DFT results

r²SCAN+rVV10 predicts that CdAsP (space group C2) has a formation energy per atom of -0.14 eV/atom.

DFT (r2SCAN) predicts that Sc2Te (space group Pnma) has a formation energy per atom of -0.92 eV/atom.

DFT (r2SCAN) predicts that HfZrCN (space group R3m) has a formation energy per atom of -1.55 eV/atom.

r²SCAN+rVV10 gives Ag2Zn3 (space group C2/m) a formation energy per atom of -0.03 eV/atom.

DFT (r2SCAN) predicts that Li4PbO4 (space group Cmcm) has a formation energy per atom of -1.74 eV/atom.

hybrid DFT (HSE06) gives Y4C2F (space group R3m) a formation energy per atom of -1.04 eV/atom.

DFT (r2SCAN) predicts that full-Heusler Co2MnSb has a formation energy per atom of -0.17 eV/atom.

DFT (r2SCAN) gives Mn2Ni (space group I4/mmm) a formation energy per atom of -0.19 eV/atom.

hybrid DFT (HSE06) gives MgZnTeSe (space group R3m) a formation energy per atom of -0.99 eV/atom.

DFT (r2SCAN) predicts that Co2Si3 (space group P-4c2) has a formation energy per atom of -0.17 eV/atom.

r²SCANh predicts that hexagonal Ga2S3 has a formation energy per atom of -0.84 eV/atom. In the lab, Ga2S3 (Cc) shows a formation enthalpy of -122.8 kcal/mol (298 K).

optB86b-vdW predicts that SrSn3Se4 (space group Pm) has a formation energy per atom of -0.87 eV/atom.